Calculated properties

Within vdW-DF3-opt2, hcp holmium (remark: 4f moments left out) is found to have a m$_{spin}$(Ho) of 0.00 μ_B. In experiments on Ho (P63/mmc), the ordered moment is 9.5 μB (hexagonal, for Ho, neutron diffraction).